Simulation summary

| compound | space group | theory | remark | result |
|---|---|---|---|---|
| BaPtTeS6 | P-31m | PET-OMat-S (machine-learned potential) | - | arithmetic mean of the Voigt and Reuss shear moduli 8.27 GPa; Young's modulus (Voigt–Reuss–Hill average) 23.02 GPa; highest Gamma-point phonon wavenumber of the calculated cell 339.2 cm^-1; energy relative to the ordered P312 structure 63.97 meV per atom; Poisson's ratio (Voigt–Reuss–Hill average) 0.392; polycrystalline longitudinal elastic wave velocity v$_{l}$ 3.249 km/s |
| Pb6STe5 | C2/m | GLLB-SC | doubtful | electron band mass 0.16 m0 |